First-principles data

Pb2SnSe3 [P-3m1], Bi substituting for Sn, 1 in 4
functional: DFT-PBE
calculated energy gap between occupied and unoccupied states: 0.000 eV

ordered In₀.₇₅Al₀.₂₅N [P3m1], neutral In vacancy (V_In) (site 1 of 3), calculated in a cell of 32 atoms
functional: DFT (LDA)
remark: doubtful: the moment doesn't fit the electron count, so bands are partly filled on this k-mesh
calculated energy gap between occupied and unoccupied states: 0.000 eV